Computed values

aqueous HF2⁻-induced Ge–Ge bond cleavage in Ge(OGeH3)2(GeH3)–GeH3, a cluster model for germanium beneath its native oxide, 3 extra explicit H2O, [etchant] = 1 M, direct route, no adduct; ωB97M-V/SMD//B3LYP-D4 (remark: this method missed its lab check; ωB97M-V's barriers for Ge and SiGe are far above those from measured etch rates); ΔG‡ at 25 °C (maximum rise in G from the reactants or any prior minimum) 114.9 kJ mol⁻¹; log10 of the per-bond transition state theory rate in s⁻¹ at 25 °C in 1 M etchant -7.3; base-10 logarithm of the second-order rate constant per bond in L/(mol·s) from the Eyring equation at 25 °C and infinite dilution -7.3
the aqueous cleavage of the B-O bond of B(OH)2-OSi(OH)3 (a cluster model of borosilicate glass) by OH⁻, 6 further explicit waters, etchant at 1 mol/L, associative path; ωB97M-V/C-PCM//B3LYP-D4 (remark: this method missed its lab check); ΔG‡ at 25 °C (maximum rise in G from the reactants or any prior minimum) 43.2 kJ mol⁻¹; log10 of the per-bond transition state theory rate in s⁻¹ at 25 °C in 1 M etchant 5.2
the aqueous cleavage of the Al-N bond of Al(NH2)2(NH3)-NHAl(NH2)2(NH3) (a cluster model of AlN) by F⁻, 3 further explicit waters, etchant at 1 mol/L, a path on which the metal first binds the new group; r²SCAN-D4/SMD//B3LYP-D4 (remark: this method missed its lab check; the metal has fewer neighbors than in many solids, so may react far more easily than its film; the metal may hold too few waters; ωB97M-V's barriers on metals are below measured ones; forms with a further bridge, which can be much lower, were left out); ΔG‡ at 25 °C (maximum rise in G from the reactants or any prior minimum) 63.8 kJ mol⁻¹; log10 of the per-bond transition state theory rate in s⁻¹ at 25 °C in 1 M etchant 1.6
aqueous cleavage of the Si-H bond of SiH-H on an edge of a ten-atom cage cut from silicon and capped with H, as on a (100) face (a cluster model of silicon) by acid hydrolysis with H3O⁺, 3 extra explicit H2O, [etchant] = 1 M, direct route, no adduct; ωB97M-V/C-PCM//B3LYP-D4 (remark: this method missed its lab check; probably too high, as the hydronium must stay beside the bond); ΔG‡ at 25 °C (maximum rise in G from the reactants or any prior minimum) 140.6 kJ mol⁻¹; log10 of the per-bond transition state theory rate in s⁻¹ at 25 °C in 1 M etchant -11.8
NH4⁺-assisted Si–Ge cleavage by aqueous HF2⁻ in the SiH3-GeH3 model of SiGe, explicit solvation by 3 extra waters, 1 molar etchant in preassociated form, associative channel, distinct from the lowest channel identified; r²SCAN-D4/SMD//B3LYP-D4 (remark: this method missed its lab check; ωB97M-V's barriers for Ge and SiGe are far above those from measured etch rates); ΔG‡ at 25 °C (maximum rise in G from the reactants or any prior minimum) 80.6 kJ mol⁻¹
aqueous H2O2–HF oxidation of the Si–H bond of SiH2(GeH3)–H as a molecular model of SiGe, 3 additional explicit waters, 1 M preassociated etchant, alternative (not the lowest) path, one-step oxidation; r²SCAN-D4/SMD//B3LYP-D4 (remark: this method missed its lab check); ΔG‡ at 25 °C (maximum rise in G from the reactants or any prior minimum) 101.8 kJ mol⁻¹
Ti–O bond cleavage in TiF3-OTi(OH)3 (a cluster model of TiO2) by HF2⁻ in aqueous solution, with 3 extra explicit water molecules and 1 M etchant, route where the new group first attaches to the metal; LC-ωPBE-D3(BJ)/SMD//B3LYP-D4 (remark: this method missed its lab check; the metal has fewer neighbors than in many solids, so may react far more easily than its film; the metal may hold too few waters; ωB97M-V's barriers on metals are below measured ones; forms with a further bridge, which can be much lower, were left out); ΔG‡ at 25 °C (maximum rise in G from the reactants or any prior minimum) 59.0 kJ mol⁻¹; log10 of the per-bond transition state theory rate in s⁻¹ at 25 °C in 1 M etchant 2.5
aqueous-phase reaction of HF2⁻ with SiH2(SiH3)-SiH3 (Si cluster model) that breaks the Si-Si bond, 1 M etchant, 6 more waters treated explicitly, direct channel with no intermediate adduct, distinct from the lowest-lying path found; ωB97M-V/SMD//B3LYP-D4 (remark: this method missed its lab check; rough, as a constrained structure stands in for a saddle); ΔG‡ at 25 °C (maximum rise in G from the reactants or any prior minimum) 111.5 kJ mol⁻¹
Zr–O bond cleavage in Zr(OH)3-OZr(OH)3 (a cluster model of ZrO2) by HF2⁻ in aqueous solution, extra explicit H2O: 2, etchant: 1 mol/L, path: alternative to lowest found, mechanism: metal binds incoming group first; ωB97M-V/SMD//B3LYP-D4 (remark: this method missed its lab check; the metal has fewer neighbors than in many solids, so may react far more easily than its film; the metal may hold too few waters; ωB97M-V's barriers on metals are below measured ones; forms with a further bridge, which can be much lower, were left out); ΔG‡ at 25 °C (maximum rise in G from the reactants or any prior minimum) 65.5 kJ mol⁻¹
aqueous-phase oxidation of Ga(OH)2(H2O)-PH2 (a model cluster for GaP) with H2O2 at the Ga-P bond, oxidation via a stepwise pathway, no additional explicit solvent water, etchant at 1 M; r²SCAN-D4/SMD//B3LYP-D4 (remark: this method missed its lab check; B3LYP-D4 and ωB97M-V disagree, so the saddle may be misplaced; the metal has fewer neighbors than in many solids, so may react far more easily than its film; the metal may hold too few waters; ωB97M-V's barriers on metals are below measured ones); ΔG‡ at 25 °C (maximum rise in G from the reactants or any prior minimum) 66.6 kJ mol⁻¹; log10 of the per-bond transition state theory rate in s⁻¹ at 25 °C in 1 M etchant 1.1
the aqueous cleavage of the Si-P bond of Si(OH)3-PH2 (a cluster model of phosphorus-doped silicon) by HF2⁻, 3 further explicit waters, etchant at 1 mol/L, associative path; LC-ωPBE-D3(BJ)/SMD//B3LYP-D4 (remark: this method missed its lab check); ΔG‡ at 25 °C (maximum rise in G from the reactants or any prior minimum) 55.0 kJ mol⁻¹; log10 of the per-bond transition state theory rate in s⁻¹ at 25 °C in 1 M etchant 3.2
Ge-Ge bond cleavage by F⁻ in the germanium cluster model Ge(GeH3)(OH)2-GeH3 in water, associative attack at 1 molar etchant, with 4 more water molecules included explicitly; r²SCAN-D4/SMD//B3LYP-D4 (remark: this method missed its lab check; ωB97M-V's barriers for Ge and SiGe are far above those from measured etch rates); ΔG‡ at 25 °C (maximum rise in G from the reactants or any prior minimum) 97.4 kJ mol⁻¹; log10 of the per-bond transition state theory rate in s⁻¹ at 25 °C in 1 M etchant -4.3
Ge–H cleavage through H3PO4-assisted water attack on GeH3-H in aqueous solution, 3 extra explicit H2O, [etchant] = 1 M, direct route, no adduct; ωB97M-V/C-PCM//B3LYP-D4 (remark: this method missed its lab check; ωB97M-V's barriers for Ge and SiGe are far above those from measured etch rates); ΔG‡ at 25 °C (maximum rise in G from the reactants or any prior minimum) 185.7 kJ mol⁻¹; log10 of the per-bond transition state theory rate in s⁻¹ at 25 °C in 1 M etchant -19.7
NH3-assisted hydrolysis of the Ge–Ge bond in the germanium cluster model GeH(OH)2-GeH3 in aqueous solution, associative attack at 1 molar etchant, with 3 more water molecules included explicitly; ωB97M-V/SMD//B3LYP-D4 (remark: this method missed its lab check; ωB97M-V's barriers for Ge and SiGe are far above those from measured etch rates); ΔG‡ at 25 °C (maximum rise in G from the reactants or any prior minimum) 107.7 kJ mol⁻¹; log10 of the per-bond transition state theory rate in s⁻¹ at 25 °C in 1 M etchant -6.1; base-10 logarithm of the second-order rate constant per bond in L/(mol·s) from the Eyring equation at 25 °C and infinite dilution -6.1
the aqueous cleavage of the Si-O bond of SiF3-OSiH3 (a cluster model of SiO2) by HF2⁻, 6 further explicit waters, etchant at 1 mol/L, an alternative to the lowest path found, associative path; LC-ωPBE-D3(BJ)/SMD//B3LYP-D4 (remark: this method missed its lab check; rough, as a constrained structure stands in for a saddle); ΔG‡ at 25 °C (maximum rise in G from the reactants or any prior minimum) 30.6 kJ mol⁻¹
aqueous Si-O scission with the H3PO4/H3O⁺ pair as the etchant (Si(OSiH3)(OH)2-OH cluster for SiO2), 3 extra explicit H2O, [preassociated etchant] = 1 M, associative mechanism; ωB97M-V/SMD//B3LYP-D4 (remark: this method missed its lab check); ΔG‡ at 25 °C (maximum rise in G from the reactants or any prior minimum) 67.7 kJ mol⁻¹; lg(k/s⁻¹) per bond from Eyring theory at 25 °C and c(preassociated etchant) = 1 mol/L 0.9
OH⁻ attack cleaving the Si–O bond of Si(CH3)2–O in the cyclic cluster Si(CH3)2O(SiH2O) modelling a low-k organosilicate, in aqueous solution, 3 extra explicit H2O, [etchant] = 1 M, direct route, no adduct; LC-ωPBE-D3(BJ)/SMD//B3LYP-D4 (remark: this method missed its lab check); ΔG‡ at 25 °C (maximum rise in G from the reactants or any prior minimum) 42.1 kJ mol⁻¹; log10 of the per-bond transition state theory rate in s⁻¹ at 25 °C in 1 M etchant 5.4
aqueous oxidation of the Ge-Ge bond of Ge(OGeH3)3-GeH3 (a cluster model of germanium under its native oxide) by HO2⁻, 3 additional explicit waters, etchant concentration 1 mol L⁻¹, via a stepwise oxidation mechanism, not the lowest route located; r²SCAN-D4/SMD//B3LYP-D4 (remark: this method missed its lab check; rough, as a constrained structure stands in for a saddle; ωB97M-V's barriers for Ge and SiGe are far above those from measured etch rates); ΔG‡ at 25 °C (maximum rise in G from the reactants or any prior minimum) 52.9 kJ mol⁻¹
the aqueous cleavage of the Si-N bond of SiF3-N(CH3)2 (a cluster model of SiCN) by HF, 3 further explicit waters, etchant at 1 mol/L, associative path; LC-ωPBE-D3(BJ)/SMD//B3LYP-D4 (remark: this method missed its lab check; rough, as its top isn't a saddle; ωB97M-V's Si-N barriers are far below those from measured etch rates); ΔG‡ at 25 °C (maximum rise in G from the reactants or any prior minimum) 64.6 kJ mol⁻¹; log10 of the per-bond transition state theory rate in s⁻¹ at 25 °C in 1 M etchant 1.5
hydrolysis of Si(OSiH3)3–OH (a cluster mimicking SiO2) at the Si–O bond promoted by HF(aq), associative attack at 1 molar etchant, with 3 more water molecules included explicitly; ωB97M-V/SMD//B3LYP-D4 (remark: this method missed its lab check); ΔG‡ at 25 °C (maximum rise in G from the reactants or any prior minimum) 84.0 kJ mol⁻¹; log10 of the per-bond transition state theory rate in s⁻¹ at 25 °C in 1 M etchant -1.9; base-10 logarithm of the second-order rate constant per bond in L/(mol·s) from the Eyring equation at 25 °C and infinite dilution -1.9
HF attack on a Ge(SiH3)(OH)2-SiH3 cluster representing SiGe with Ge–Si bond rupture in aqueous medium, no further explicit waters, etchant at 1 mol/L, direct path with no adduct; ωB97M-V/C-PCM//B3LYP-D4 (remark: this method missed its lab check; ωB97M-V's barriers for Ge and SiGe are far above those from measured etch rates); ΔG‡ at 25 °C (maximum rise in G from the reactants or any prior minimum) 178.9 kJ mol⁻¹; log10 of the per-bond transition state theory rate in s⁻¹ at 25 °C in 1 M etchant -18.6
wet-chemical scission of the organosilicate low-k model compound Si(OSiH3)(OH)2–CH3 at its Si–C bond by OH⁻ plus N(CH3)4⁺ in aqueous medium, 3 extra explicit H2O, [preassociated etchant] = 1 M, associative mechanism; LC-ωPBE-D3(BJ)/SMD//B3LYP-D4 (remark: this method missed its lab check; B3LYP-D4 and ωB97M-V disagree, so the saddle may be misplaced); ΔG‡ at 25 °C (maximum rise in G from the reactants or any prior minimum) 142.2 kJ mol⁻¹; lg(k/s⁻¹) per bond from Eyring theory at 25 °C and c(preassociated etchant) = 1 mol/L -12.1
Mo–N bond breaking by OH⁻(aq) in the MoO2(OH)-NHMoO2OH cluster model of an oxidized Mo nitride surface, 3 extra explicit H2O, [etchant] = 1 M, hydrolysis pathway; ωB97M-V/C-PCM//B3LYP-D4 (remark: this method missed its lab check; the metal has fewer neighbors than in many solids, so may react far more easily than its film; the metal may hold too few waters; ωB97M-V's barriers on metals are below measured ones; forms with a further bridge, which can be much lower, were left out); ΔG‡ at 25 °C (maximum rise in G from the reactants or any prior minimum) 0.0 kJ mol⁻¹; log10 of the per-bond transition state theory rate in s⁻¹ at 25 °C in 1 M etchant 12.8
aqueous-phase reaction of OH⁻ with SiH(SiH3)2-SiH3 (Si cluster model) that breaks the Si-Si bond, no additional explicit waters, 1 M etchant, associative pathway; DLPNO-CCSD(T)/CBS//B3LYP-D4 plus ωB97M-V/SMD solvation (remark: this method missed its lab check; with so few waters the barrier may be far off); ΔG‡ at 25 °C (maximum rise in G from the reactants or any prior minimum) 35.1 kJ mol⁻¹; log10 of the per-bond transition state theory rate in s⁻¹ at 25 °C in 1 M etchant 6.7